Computed values

β-Si3N4(0001) with 6.0 NH2 and 6.0 NH per nm², etch step (*N)2(*NH)SiH + HF(g) → (*N)2SiHF···*NH2 (HF adding across the Si-N back bond (to *NH)), 1.50 nm² cell; transition-state theory on RPBE//r²SCAN+rVV10 (remark: r2SCAN+rVV10 missed its lab check on barriers; a higher saddle may lie on the way); log10 of the rate of crossing the barrier in s⁻¹ (from the gas at 1 Torr, per free site, 250 °C) -5.6; log10 of the rate of crossing the barrier in s⁻¹ (from the gas at 1 Torr, per free site, 600 °C) -2.4; log10 of the rate constant of crossing the barrier in s⁻¹ (from the adsorbed state, 25 °C) -9.4; log10 of the rate constant of crossing the barrier in s⁻¹ (from the adsorbed state, 250 °C) 0.0; log10 of the rate constant of crossing the barrier in s⁻¹ (from the adsorbed state, 600 °C) 4.9
TiN (Fm-3m), Au migration by the vacancy mechanism, on N's site, paired with a vacancy of N; optB86b-vdW on r²SCAN geometries (remark: not checked against measurements); solute-vacancy binding energy (positive if they attract) 0.04 eV
rutile TiO2, (110) film strained 50% of the way to the lattice of IrO2, space group Cmm2, the ideal rutile cell's axes a ≤ b; r²SCAN+rVV10 (remark: not checked against measurements; undoped rutile TiO2 comes out much too soft); mean polar displacement of Ti along a 0.000 Å; mean polar displacement of Ti along b 0.000 Å; mean polar displacement of Ti along c 0.110 Å
amorphous In-Ga-Zn oxide (In:Ga:Zn = 2:1:3), O atom (bonded to 1 In and 3 Zn; 3.35 Å from the defect) at interstitial H (charge +1; as a hydroxyl; nearest metals Zn at 2.3 Å, Zn at 2.3 Å, Zn at 2.7 Å, Zn at 2.7 Å and Ga at 2.8 Å); r2SCAN meta-GGA (remark: such values missed their lab check; a learned potential made the glass); quadrupole coupling C_Q of ¹⁷O -2.85 MHz; field-gradient asymmetry η 0.19
gas-phase reaction TeMe(vinyl) → TeMe + vinyl; PBE0-D3(BJ); Te-C distance to the leaving ligand in the reactant 2.083 Å; total Wiberg-Mayer bond order to the leaving ligand 1.03; relaxed force constant of the bond that breaks 247 N/m; Bader charge on the leaving ligand in the reactant -0.32 e; electronic dissociation energy to unrelaxed fragments 310 kJ/mol
NMe3 adsorbed on hydroxylated monoclinic HfO2(-111), with 2.3 terminal OH and 2.3 bridging OH per nm², coverage 0.76 × 10¹⁴ cm⁻², molecular state; r²SCAN+rVV10; deformation energy of the surface 0.27 eV; deformation energy of the adsorbate 0.07 eV; interaction energy of the deformed adsorbate and surface -1.76 eV; nonlocal dispersion term of the adsorption energy -0.44 eV
the reaction NH2N* → NHN* + H* on N-terminated ε-TaN(10-11); rev-vdW-DF2 (remark: not checked against measurements); reaction energy (each species adsorbed separately) -1.22 eV
methylated amorphous SiO2 with 2.8 Si-CH3/nm² and 1.4 OH/nm² (model of SiOCH), reaction O-H* + Ru(chd)(CO)3 → O-Ru(CO)3(chd·H)* (Ru(chd)(CO)3 = tricarbonyl(1,3-cyclohexadiene)ruthenium), 1.45 nm² supercell; r²SCAN+rVV10 (remark: one patch of a glass that a learned potential made; the slab may have a lower form); H-C distance at the transition state (a bond that the reaction forms) 1.18 Å; Ru-O distance at the transition state (a bond that the reaction forms) 2.83 Å; O-H distance at the transition state (a bond that the reaction breaks) 1.66 Å; lower bound on the transition state's imaginary frequency 34 cm-1
isolated In⁰–Lu⁰ atom pair, lowest electronic state found, relative to the separated-atom limit; scalar-relativistic Hartree-Fock (remark: not checked against measurements); interaction energy (2.6 Å apart) -0.357 eV
amorphous In-Ga-Zn oxide (In:Ga:Zn = 5:1:3), O atom (bonded to 2 In and 2 Zn; 3.24 Å from the defect) at an O vacancy holding one H (charge +1; as H on metal; the missing O was bonded to 3 In and 1 Ga; nearest metals Ga at 1.8 Å, In at 2.2 Å, In at 2.3 Å, In at 2.3 Å and In at 3.4 Å); LAK on r²SCAN geometries (remark: such values missed their lab check; a learned potential made the glass); quadrupole coupling C_Q of ¹⁷O -2.82 MHz
N_O defect in amorphous InGaZnO4 with a low mass density of 5.24 g cm⁻³, O site originally coordinated by Ga (1.82 Å) and two In (2.15, 2.19 Å), EF at the CBM, referenced to ½N2 and ½O2; HSE06 (relaxed in HSE06) (remark: a learned potential made the glass; not checked against measurements, and a related check on crystals missed; one site in one model); formation energy (charge +1) 6.24 eV; formation energy (charge 0) 4.80 eV; formation energy (charge -1) 4.33 eV
gaseous GeH3(NH2), name: aminogermane; CCSD(T)//ωB97X-D3(BJ) (remark: not checked against measurements); vertical ionization energy 9.84 eV; adiabatic ionization energy 9.12 eV
one O atom filling a single Ti vacancy 4.0 Å beneath the Al-terminated (110) facet of Al3Ti, off-site relaxation of O; r²SCAN+rVV10 on rescaled rev-vdW-DF2 geometries (remark: the same calculation in rev-vdW-DF2 missed its lab check on pure metals); substitution energy (O taken from gaseous H2O minus H2, Ti returned to solid Ti) 1.51 eV
ligand-exchange intermediate for TiBr4(g) + Al(C2H5)3(g) → Ti(C2H5)Br3(g) + Al(C2H5)2Br(g), singlet, with both the reactant and the product bonds; ωB97X-D3(BJ); Al-Br distance (bond that the reaction forms) 2.35 Å; Al-Br Mayer bond order (bond that the reaction forms) 0.72
isolated Mn⁰–Lu⁰ atom pair, lowest electronic state found, unrestricted calculation; scalar-relativistic r²SCAN; net number of unpaired spins (1.3 Å apart) 0.00; net number of unpaired spins (1.4 Å apart) 0.00; net number of unpaired spins (1.5 Å apart) 2; net number of unpaired spins (1.6 Å apart) 2
C14 Laves phase Os2Lu; RPBE + Boltzmann transport (remark: the same calculation in r2SCAN missed its lab check; the mean free path is too short for Boltzmann transport to be reliable); electron mean free path at 295 K, as ρλ over the phonon-limited resistivity (along a) 1.41 nm; electron mean free path at 295 K, as ρλ over the phonon-limited resistivity (along c) 1.40 nm; current-weighted electron mean free path at 295 K (along a) 1.73 nm; current-weighted electron mean free path at 295 K (along c) 1.60 nm
surface reaction MoI2(ads) + H(ads) → MoI(ads) + HI(ads) on Mo(321); harmonic transition-state theory on r²SCAN+rVV10//rev-vdW-DF2 (remark: the same calculation in rev-vdW-DF2 missed its lab check on barriers; no saddle, and the path may rise further); log10 of the forward rate constant in s⁻¹ (200 °C, per site at unit coverages) -16.3; log10 of the forward rate constant in s⁻¹ (300 °C, per site at unit coverages) -11.1; log10 of the forward rate constant in s⁻¹ (400 °C, per site at unit coverages) -7.4
diamond-cubic Ge (Fd-3m), Si on Ge's site next to Sn on Ge's site, at the measured lattice, charge 0; r2SCAN meta-GGA (remark: such values missed their lab check; one k-point can split like atoms by about 0.3 eV); initial-state Ge 2p binding-energy shift from the perfect crystal (mean over 3 atoms 3.0 Å from the defect's centre) -0.04 eV; initial-state Ge 2p binding-energy shift from the perfect crystal (mean over 3 atoms 3.3 Å from the defect's centre) -0.13 eV; initial-state Ge 2p binding-energy shift from the perfect crystal (mean over 5 atoms 4.1 Å from the defect's centre) 0.03 eV; initial-state Ge 2p binding-energy shift from the perfect crystal (mean over 3 atoms 5.0 Å from the defect's centre) -0.01 eV
pristine Co(0001), reaction Ru(EtCp)2 → Ru(EtCp)* + EtCp* (Ru(EtCp)2 = bis(ethylcyclopentadienyl)ruthenium) at a full inhibitor layer of (dimethylamino)trimethylsilane (bound by SiMe3(NMe2) → SiC5H14N* + ½ H2; 2.0 per nm²), less one molecule per cell,, 1.47 nm² supercell; rev-vdW-DF2//r²SCAN+rVV10 (remark: not checked against measurements; from a constrained structure, not a true saddle); transition-state energy (relative to the separated reactants) -0.04 eV; activation barrier (from the adsorbed state) 1.09 eV; shift of the transition-state energy by the inhibitor (inhibited less uninhibited surface, each at its best site) 0.34 eV
gaseous GaH2I, name: dihydridoiodogallium; binary-encounter-Bethe (BEB) theory on Hartree-Fock orbitals with an ωB97M-V threshold (remark: not checked against measurements); peak total electron-impact ionization cross section 9.16 Å²; electron energy at the peak of the ionization cross section 58 eV
(111) surface of platinum carrying 0.9 O per nm² on the terrace, etch step *PtO + *O → PtO2(g) (the Pt is an adatom, and takes O from the terrace), 1.07 nm² surface cell; rev-vdW-DF2//r²SCAN+rVV10 (remark: not checked against measurements; its electronic state is in doubt); reaction energy (to the separated products) 2.37 eV; reaction energy (to the adsorbed products, before desorption) 0.32 eV; desorption energy of the gaseous product 2.05 eV
hydroxylated α-Al2O3(0001), with 15.3 bridging OH per nm², after replacing 5.1 OH per nm² by F, 1.37 nm² cell; HSE06//r²SCAN+rVV10; highest occupied level of the slab's upper half (relative to vacuum) -7.70 eV; lowest unoccupied level of the slab's upper half (relative to vacuum) -0.60 eV
zinc-blende SiGe (F-43m), Hg on Si's site, an ordered alloy, charge -2, atom: Si with 4 Ge at 2.37 to 2.41 Å, 3.9 Å from the defect; HSE06 ΔSCF on r²SCAN geometries (remark: such values missed their lab check; one k-point can split like atoms by about 0.3 eV; the frozen core may make Si's shifts 10 to 20% too large); core-level Si 2p binding-energy shift (relative to the perfect crystal) -0.59 eV
a shorted capacitor of tetragonal (P4mm) BaTiO3 (001) between Ir(001) electrodes, 17 cation planes thick, ending in BaO, fcc Ir strained to fit the film, abrupt single-domain model, at the interface that the polarization points toward; r²SCAN+rVV10 (remark: not checked against measurements); distance from the film's outermost cations to the electrode's first plane 3.23 Å; buckling of the electrode's first plane 0.04 Å; Bader charge of the nearer half of the electrode -1.88 e/nm²; mean Bader charge of the film's outermost O -1.22 e; greatest height of the film's O beyond its outermost cations -0.21 Å